formula	space group	system	functional	result
Hf3ZrO8	P-4m2	-	mBJ	calculated smallest direct gap 5.517 eV
ZrTaNb4N6	P3m1	P = 20 GPa	PW91	density of states within about 0.4 eV of the Fermi level 0.415 states/eV per atom